Calculated properties

| crystal | symmetry | system | method | remark | activation energy of diffusion at a fixed vacancy concentration [eV] |
|---|---|---|---|---|---|
| cubic AlNi | Pm-3m, no. 221 | tungsten diffusion by exchange with a vacancy, substitutional on the Ni site, paired with V_Ni | RPBE on r2SCAN geometries | the same calculation in r2SCAN missed its lab check; an upper bound | 2.43 |